PBEsol on HSE06 geometries run on m-HfO2(001)/a-SiO2 heterostructure, O vacancy (charge 0; 1.9 Å into the amorphous SiO2 from the interface; nearest its centre are Si at 1.4 Å, Si at 1.4 Å and O at 2.4 Å) in a stack (remark: atoms' shifts narrowly missed their lab check; one small model of the interface) finished: initial-state Si 2p core-level shift (CLS) in binding energy due to the defect for a single atom at 1.4 Å from its centre (lower in value of 2 inequivalent sites there) = -0.11 eV, defect-induced chemical shift of the silicon 2p binding energy (initial state, one atom, higher-valued of 2 environments at 1.4 Å from the defect centre) = -0.03 eV, initial-state O 1s core-level shift (CLS) in binding energy due to the defect for a single atom at 2.4 Å from its centre (lower in value of 2 inequivalent sites there) = -0.07 eV, defect-induced ΔEB(O 1s) (initial state, averaged over 2 atoms 2.4 Å from the defect center, higher of 2 distinct values there) = 0.16 eV, initial-state O 1s binding energy shift due to the defect, for a single atom 2.5 Å from the defect centre = 0.04 eV, initial-state O 1s binding energy shift due to the defect, for a single atom 2.7 Å from the defect centre = -0.07 eV
DD-r²SCAN run on monoclinic HfO2 (P2_1/c), interstitial W, spin-polarized, total moment 1 μB at charge state +1 and 0 μB at charge state 0 (remark: the spin is unsure) finished: offset ΔQ of the potential energy curve minima for charge states +1 and 0 = 2.76 amu^½ Å, largest atom displacement on changing charge state, +1/0 = 0.15 angstrom
r²SCAN+rVV10//rev-vdW-DF2 run on the reaction TiCpCl3* + H* → TiCpCl2* + HCl* on Al-terminated γ-TiAl(110) precovered with 6.6 H per nm², 1.37 nm² cell (remark: the same calculation in rev-vdW-DF2 missed its lab check on clean surfaces' barriers; the layer has a lower arrangement that the search missed; the energy of spin polarization is rev-vdW-DF2's; the path's real top is probably higher; only an estimate, as no saddle converged; the slab's lower magnetic state isn't used; it binds differently on the clean surface; the clean surface's value is doubtful) finished: ΔΔE_TS (covered − clean, each vs. gas phase) = 0.04 eV
harmonic transition-state theory on optB88-vdW//rev-vdW-DF2 run on reaction Co(acac)2* → Co(CH3C(O)CHC(CH2)O)(acac)* + H* on Si-terminated CoSi2(111) precovered with 5.4 Cl per nm², 1.49 nm² cell, acac: acetylacetonate (remark: the same calculation in rev-vdW-DF2 missed its lab check on clean surfaces' barriers; may be too fast, as any rise to the separated fragments isn't counted) finished: log10 of the forward rate coefficient in s⁻¹ at 200 °C = 3.3, log10 of the forward rate coefficient in s⁻¹ at 300 °C = 4.7, log10 of the forward rate coefficient in s⁻¹ at 400 °C = 5.7, log10(reaction probability per collision from the gas) at 300 °C, site blocking by the layer ignored = 0.0
r²SCAN on r²SCAN+rVV10 geometries run on bare β-Si3N4(0001), intact adsorbed dicobalt hexacarbonyl tert-butylacetylene, coverage 0.67 per nm² (remark: the surface is metastable, as it has a lower form; partly dissociated, with a bond stretched by over 18%; at best metastable, as a reacted form is lower; a bond of the surface opens) finished: ΔE_vac relative to the adsorbate-free surface = 0.03 eV
r²SCAN with semicore states run on non-crystalline Ga-Zn oxide of metal composition Ga:Zn = 1:5, O atom (bonded to 4 Zn at 1.91 to 2.04 Å), quenched, defect-free, sample ID 4 (remark: such values missed their lab check; a learned potential made the glass) finished: oxygen-17 quadrupolar coupling C_Q = -2.78 MHz
harmonic transition-state theory on RPBE//rev-vdW-DF2 run on the reaction Cu(CF3C(O)CC(CF3)O)(hfac)* → Cu(hfac)* + CF3C(O)CC(CF3)O* on Al/Cu-terminated η2-CuAl(001) (axes b < c < a), hfac: hexafluoroacetylacetonate (remark: only an estimate, as no saddle converged) finished: log10 of the forward rate coefficient in s⁻¹ at 200 °C = 4.2, log10 of the forward rate coefficient in s⁻¹ at 300 °C = 5.7, log10 of the forward rate coefficient in s⁻¹ at 400 °C = 6.7, log10(k_rev/s⁻¹) at 300 °C, per site at unit coverages = -0.7
r2SCAN run on non-crystalline In-Zn oxide of metal composition In:Zn = 1:1, In atom (bonded to 6 O; 3.49 Å from the defect) at an O vacancy (charge +2; the missing O was bonded to 2 In and 2 Zn; nearest metals In at 2.1 Å, In at 2.2 Å, Zn at 2.4 Å, Zn at 2.7 Å and Zn at 3.3 Å) (remark: such values missed their lab check, which had only other elements; a learned potential made the glass) finished: ¹¹⁵In quadrupolar coupling constant C_Q = -150 MHz, quadrupolar asymmetry = 0.31
r²SCAN ΔSCF on r²SCAN+rVV10 geometries run on amorphous SiO2 with 2.1 OSiMe3 and 2.1 OH per nm², surface Si atom (bonded to O and 2 C, and to O of the adsorbate; 1.5 Å below the adsorbate-free surface's top heavy atom) beside reacted 2,2,6,6-tetramethyl-3,5-heptanedione (enol) (turned into C12H23O2 (with CH3 from the slab, on Si)), coverage 0.69 per nm² (remark: its lab check passed, but had no case like this; one small patch, and a learned potential made the glass; the surface is metastable, as it has a lower form; other products may be lower) finished: Si 2p3/2 core-level binding energy (CLBE, from the surface's pre-adsorption vacuum level, aligned to one measured peak) = 106.23 eV, Si 2p3/2 relative binding energy (substrate line set to zero) = -2.15 eV, initial-state Si 2p3/2 chemical shift referenced to the substrate signal = -1.78 eV, Si 2p3/2 core-level shift from the substrate line (final-state part only) = -0.37 eV
r2SCAN run on rutile GeO2 (P4_2/mnm), interstitial S, at the global minimum of its migration energy profile (remark: a rival form or path lies close; not checked against measurements) finished: relaxation volume for q = +2, EF at the VBM = 20.3 Å³, relaxation volume ΔV_rel of the +2 charge state, Fermi energy at the conduction band edge = 36.7 Å³
HSE06 ΔSCF on r²SCAN geometries run on h-BN, B-on-N antisite defect complexed with C at the N position, at the measured lattice, charge +1, atom: B with 3 B at 1.55 to 1.90 Å and 1 C at 1.68 Å, part of the defect (remark: such values missed their lab check, which had only other elements) finished: EB(B 1s) − EB(B 1s, perfect crystal) = -0.11 eV
r2SCAN run on amorphous phase of In-Ga-Zn-O with 2:1:2 cation stoichiometry, In atom (bonded to 6 O; to 5 O without the defect; 2.72 Å from the defect) at an O vacancy (charge 0; the missing O was bonded to 2 In and 1 Zn; nearest metals In at 1.9 Å, Zn at 2.3 Å, Zn at 2.6 Å, In at 2.7 Å and Zn at 3.2 Å) (remark: not checked against measurements; a learned potential made the glass; it may ionize in a larger cell; with the core hole its sign may differ) finished: ΔEB(In 1s, initial state) with respect to the pristine-film In average = 0.39 eV, initial-state contribution to the In 1s binding energy shift, referenced to the same atom with no defect present = 0.08 eV
rev-vdW-DF2 run on the reaction Co(CH2CHCH2)(CO)3* → Co(CH2CHCH2)(CO)2* + CO* on Co/Si-terminated CoSi(100) precovered with 2.6 N(CH3)2 per nm², 1.56 nm² cell finished: d(Co–C) at the transition state for the bond being cleaved = 2.04 angstrom, magnitude of the imaginary frequency at the transition state in the rigid-slab approximation = 148 1/cm, q_ads(TS), net Bader charge = -0.87 e, ZPE(TS) − ZPE(reactant state) = -0.03 eV
r2SCAN run on Cu (Fm-3m), periodically ordered alloy containing 1 Si_Cu per 16 Cu lattice sites, charge-neutral Cu15Si supercell (Im-3m) under uniaxial tensile stress along [110] (remark: not checked against measurements; earlier instabilities weren't tested) finished: ideal strength in tension (first peak of the true stress vs. strain curve) = 5.05 GPa, engineering tensile strain at peak stress = 6.9 %, change in ideal tensile strength relative to the pure host = -7.0 %
r²SCAN-D4//ωB97X-D3(BJ) run on the gas-phase dissociative ionization e⁻ + BMe2(tBu) → BMe(tBu)⁺ + CH3 + 2 e⁻ (remark: not checked against measurements) finished: thermodynamic energy threshold E_thr at 0 K = 9.91 eV
RPBE run on diffusion of the pair of substitutional Ti and a vacancy on Cu sites along the (211) twin boundary in θ-CuAl2 (remark: not checked against measurements; the defect's lowest form includes an antisite, and might come apart) finished: segregation energy relative to the same defect in bulk CuAl2 (negative = favourable) = -0.68 eV